Calculated properties

bond scission of adsorbed Mo(C₂H₅)F₃ that gives Mo(C₂H₅)F₂* and F* on molybdenum (110); harmonic transition-state theory on optB88-vdW//rev-vdW-DF2 (remark: the same calculation in rev-vdW-DF2 missed its lab check on barriers; the saddle has no imaginary mode on a rigid slab); log10 of the forward rate coefficient in s⁻¹ at 200 °C: 8.8; log10 of the forward rate coefficient in s⁻¹ at 300 °C: 9.7; log10 of the forward rate coefficient in s⁻¹ at 400 °C: 10.2; log10 of the reverse rate coefficient in s⁻¹ per surface site at 300 °C, for unit coverages of the reacting species: 8.8